Calculated properties

| compound | system | theory | remark | log₁₀[p_gas(25 °C)/bar] | log₁₀[p_gas(100 °C)/bar] | log₁₀[p_gas(400 °C)/bar] |
|---|---|---|---|---|---|---|
| an extra F atom in amorphous Ru80P20 | mean over cells, most stable site half filled in equilibrium with ideal F2 gas | PBEsol on rescaled r²SCAN geometries | not checked against measurements; a most stable site has a host atom moved to another place, and a lower one may have been missed; a learned potential made the glass | -9.4 | -5.9 | 0.3 |